DFT results

Within mBEEF, the (010) surface of RbVO3 in Pbcm (17.0 Å film) is found to have an E<sub>vac</sub> − E<sub>CBM</sub> of 3.50 eV.
The (110) surface of Ta3Ru in Fm-3m (4.5 Å film) was studied in r2SCAN (remark: doubtful), where its density of states N(E) averaged over approximately E<sub>F</sub> ± 0.2 eV equals 0.738 states/eV per atom.
Within optB88-vdW, neutral Y<sub>Ir</sub> in intermetallic Y<sub>2</sub>IrIn in P4/mmm, No. 123 (vs. pure elements, 32 atoms/cell) (remark: doubtful: it includes the strain energy of another functional's geometry) is found to have an energy of formation of 2.71 eV.
Within r2SCAN+D3(BJ)-ATM, a neutral Al-on-Ru antisite (next to 6 Al, 2 P and 6 Ru) in Ru6Al5P in Immm (24-atom cell, from the pure elements) is found to have an energy of formation of -0.07 eV.
Within TASK, neutral v<sub>Mg</sub> in magnesium aluminum selenide MgAl<sub>2</sub>Se<sub>4</sub> in P-42m, No. 111 (cell size N<sub>atoms</sub> = 28) is found to have a total spin moment per cell of 2 μB and a largest local spin magnetic moment μ<sub>spin</sub> of 0.228 μB.
Neutral v<sub>Hf</sub> in barium scandium hafnium oxide Ba<sub>3</sub>ScHf<sub>2</sub>O<sub>9</sub> in P-3m1, No. 164 (cell size N<sub>atoms</sub> = 30) was studied in SCAN+rVV10, where its density of states N(E) averaged over approximately E<sub>F</sub> ± 0.4 eV equals 0.951 states/eV per atom.
AuCuGe<sub>4</sub>P<sub>4</sub> in P2/c, No. 13 was studied in PET-OMAD-S (machine-learned potential), where its enthalpy of formation equals 0.11 eV per atom.
SrAgTeF(100) in P4/nmm, No. 129 (t<sub>film</sub> = 6.4 Å) was studied in HISS, where its calculated energy band gap equals 1.37 eV.
Within r2SCAN, Al substituting for Zn in Fr2ZnSe2 in Ibam (1 in 6) is found to have a lattice parameter a of 7.789 Å, a unit cell dimension b of 14.84 Å, a lattice parameter c of 6.736 Å, an average distance from the dopant site to its 4 nearest neighbors of 2.426 Å and a relative change in volume per atom of 3.185 %.
Neutral v<sub>Se</sub> (site 4 of 4) in BaGe<sub>3</sub>Se<sub>4</sub> in Pm, No. 6 (vs. pure elements, 32 atoms/cell) was studied in r2SCAN, where its energy of formation equals 2.50 eV.
intermetallic AuIn<sub>3</sub>(100) in Pmmn, No. 59 (t<sub>film</sub> = 10.4 Å) was studied in PBEsol, where its density of states N(E) averaged over approximately E<sub>F</sub> ± 0.2 eV equals 0.426 states/eV per atom.
Within r2SCAN, Pd<sub>Al</sub> in titanium aluminum nitride Ti<sub>4</sub>AlN<sub>3</sub> in P6<sub>3</sub>/mmc, No. 194 (25% Pd-doped) is found to have a lattice parameter a of 2.979 Å, a lattice parameter c of 23.34 Å, an average distance from the dopant site to its 12 nearest neighbors of 2.872 Å and a relative change in volume per atom of -0.366 %.